orthorhombic K₂PtS₂ (potassium platinum sulfide) [Immm] by DFT (LDA) -> energy of formation -1.07 eV/atom
tetragonal Cu₆PdRhN₂ (copper palladium rhodium nitride) [P4/mmm], (2+2) SL by BLYP -> energy of formation 0.15 eV/atom
ordered Zr₀.₅Ti₀.₅Br, 2D sheet by PBE+D3(BJ) -> calculated band gap 0.00 eV
hexagonal Fe₂SbSe [P-6m2] by DFT-PBEsol -> energy of formation -0.03 eV/atom